Calculated properties

Mn3N (P-6m2) by v2-sregTM => density of states within about 0.2 eV of the Fermi energy 0.682 states/eV per atom, mean magnitude of the group velocity on the Fermi surface 3.322 10⁵ m/s
Nb₅Hf (C2/m), -1% strain applied along the [100] axis by HSE12s+SOC => density of states within about 0.2 eV of the Fermi energy 1.153 states/eV per atom, total energy per atom referenced to zero strain 0.544 meV/atom, axial stress under uniaxial loading (tensile positive) -1.280 GPa
Pt2Mo-type VNi2 (Immm), +2% uniaxial strain along [001] by r2SCAN => density of states within about 0.2 eV of the Fermi energy 0.818 states/eV per atom, mean magnitude of the group velocity on the Fermi surface 3.548 10⁵ m/s, total energy per atom referenced to zero strain 3.557 meV/atom, axial stress under uniaxial loading (tensile positive) 5.031 GPa
Ni6AgSb (P-6m2), on the lattice of Ni6InSb by LDA => density of states within about 0.2 eV of the Fermi energy 1.433 states/eV per atom, spin polarization around the Fermi energy -12.53 %, maximum local spin moment 0.079 μB
Ta₃Ga (Pm-3n) by SCAN => density of states within about 0.2 eV of the Fermi energy 1.300 states/eV per atom
Ba₂AuSb (P4/mmm) by HISS+SOC => density of states within about 0.2 eV of the Fermi energy 0.242 states/eV per atom, mean magnitude of the group velocity on the Fermi surface 6.236 10⁵ m/s
LaRh₂Si₂C (I4/mmm) by MS0 => density of states within about 0.2 eV of the Fermi energy 0.430 states/eV per atom
Y₂PtZn (Amm2) by r2SCAN+SOC => density of states within about 0.2 eV of the Fermi energy 0.753 states/eV per atom, mean magnitude of the group velocity on the Fermi surface 3.201 10⁵ m/s
WRh₄ (I4/m), in the unit cell of CrRh₄ by rMS-RPBEl => density of states within about 0.2 eV of the Fermi energy 1.065 states/eV per atom
TiRh₇ (Fm-3m) by r2SCAN+rVV10 => density of states within about 0.2 eV of the Fermi energy 0.821 states/eV per atom
NiAg3In2 (P2/m) by SOGGA11 => density of states within about 0.2 eV of the Fermi energy 0.402 states/eV per atom
Pt₃B (P6₃22) by r2SCAN => density of states within about 0.2 eV of the Fermi energy 0.340 states/eV per atom
Y4AsBiSb2 (Cmmm), -1.2% biaxial strain in the (001) plane by optB88-vdW => density of states within about 0.2 eV of the Fermi energy 0.147 states/eV per atom, total energy per atom referenced to zero strain 3.371 meV/atom, average in-plane stress (tensile positive) -1.573 GPa
RhP (Pnma) by r2SCAN => density of states within about 0.2 eV of the Fermi energy 0.412 states/eV per atom
SrPd₂In (P6₃/mmc) by r2SCAN => density of states within about 0.2 eV of the Fermi energy 0.459 states/eV per atom
VCrO₂ (R-3m), in the unit cell of VMoO₂ by AM05 => density of states within about 0.2 eV of the Fermi energy 0.729 states/eV per atom, mean magnitude of the group velocity on the Fermi surface 2.742 10⁵ m/s, spin polarization around the Fermi energy 19.76 %, maximum local spin moment 2.735 μB